First-principles data

| compound | case | theory | remark | result |
|---|---|---|---|---|
| α-cristobalite SiO2(101) with 4.9 Si-H per nm² | reaction Si-H* + Ru(PhEt)(Et-chd) → Si-Ru(Et-chd)(PhEt·H)* (Ru(PhEt)(Et-chd) = (1-ethyl-1,4-cyclohexadiene)(ethylbenzene)ruthenium), 1.63 nm² cell, gas at 10 Pa | transition-state theory on r2SCAN+rVV10 | this method missed its lab check on sticking probabilities; a lower path may exist; the path runs on past a lower product; the product can fall back, so it assumes a further step that takes 1 s; with estimated vibrations | lg(r_net / s⁻¹) per site, competing pathways excluded, T = 150 °C -20.1; lg(r_net / s⁻¹) per site, competing pathways excluded, T = 250 °C -18.8; lg(r_net / s⁻¹) per site, competing pathways excluded, T = 350 °C -18.0; lg(r_net / s⁻¹) per site, competing pathways excluded, T = 450 °C -17.3 |
| clean (100)-oriented TiN surface | (cyclopentadienyl)tris(dimethylamido)zirconium adsorbed on a full inhibitor layer of aniline (bound by aniline → C6H6N* + ½ H2; 4.5 per nm²), 1.78 nm² periodic slab model | r2SCAN+rVV10 | not checked against measurements; its electronic state is in doubt | energy of molecular adsorption, with negative values meaning bound -0.60 eV |
| OH-terminated amorphous HfO2 (6.7 OH nm⁻²) | reaction Hf(NMe2)4 → HfC8H24N4(H)* (in which the surface's O-H bond parts, with what it took from the surface in brackets; Hf(NMe2)4 = tetrakis(dimethylamido)hafnium) at a full inhibitor layer of butyltrihydroxysilane (bound by Si(nBu)(OH)3 + OH* → SiC4H11O3* + H2O; 4.2 per nm²), less one molecule per cell,, at a gas pressure of 10 Pa, in a 1.19 nm² simulation cell | transition-state theory on ωB97M-V//r2SCAN+rVV10 | not checked against measurements; from a constrained structure, not a true saddle; one patch of a glass that a learned potential made; the product can fall back, so it assumes a further step that takes 1 s; the reference layer relaxed to a lower form; with estimated vibrations | lg(r_net / s⁻¹) per site, competing pathways excluded, T = 150 °C -1.3; lg(r_net / s⁻¹) per site, competing pathways excluded, T = 250 °C -5.0; lg(r_net / s⁻¹) per site, competing pathways excluded, T = 350 °C -7.5 |
| bare copper(111) | reaction [C3H3N2]* + Ru(tmm)(CO)3 → [C3H3N2]Ru(tmm)(CO)2* + CO (Ru(tmm)(CO)3 = tricarbonyl(trimethylenemethane)ruthenium) at a full inhibitor layer of imidazole (bound by imidazole → C3H3N2* + ½ H2; 6.1 per nm²), less one molecule per cell,, 1.48 nm² periodic slab model | optB88-vdW//r2SCAN+rVV10 | not checked against measurements; a higher saddle may lie on the way; a spectator ligand has slipped on or left its metal; an unconfirmed saddle | saddle-point energy relative to the isolated reactants 1.51 eV; activation energy Ea referenced to the adsorbed state 2.23 eV |
| bare tungsten(110) | reaction [C4H9S]* + Mo(NMe2)4 → NMe2* + [C4H9S]Mo(NMe2)3 (Mo(NMe2)4 = tetrakis(dimethylamido)molybdenum) at a full inhibitor layer of butanethiol (bound by BuSH → C4H9S* + ½ H2; 6.1 per nm²), less one molecule per cell,, at a gas pressure of 10 Pa, in a 1.48 nm² simulation cell | transition-state theory on optB88-vdW//r2SCAN+rVV10 | not checked against measurements; from a constrained structure, not a true saddle; the final products' energy is unknown; the reference layer relaxed to a lower form; with estimated vibrations | lg(r_net / s⁻¹) per site, competing pathways excluded, T = 150 °C -66.2; lg(r_net / s⁻¹) per site, competing pathways excluded, T = 250 °C -54.7; lg(r_net / s⁻¹) per site, competing pathways excluded, T = 350 °C -46.9 |
| bare ruthenium(0001) | reaction Ru(EtCp)2 → C14H17Ru* + H* (by C-H scission; Ru(EtCp)2 = bis(ethylcyclopentadienyl)ruthenium) at a full inhibitor layer of (3-aminopropyl)triethoxysilane (bound by APTES → SiC9H22NO3* + ½ H2; 1.3 per nm²), 1.57 nm² periodic slab model | r2SCAN+rVV10 | not checked against measurements; the inhibitors move aside, over an unknown barrier | saddle-point energy relative to the isolated reactants -0.17 eV; activation energy Ea referenced to the adsorbed state 0.81 eV; inhibitor-induced shift in transition-state energy (inhibited minus uninhibited surface, each at its best site) 2.12 eV; energy of the adsorbed products relative to the separated reactants -1.15 eV |